Calculated properties

HSE06 hybrid DFT predicts that MgZn3O2S2 (Pmm2) has an avg. NN distance (Zn) of 2.022 Å.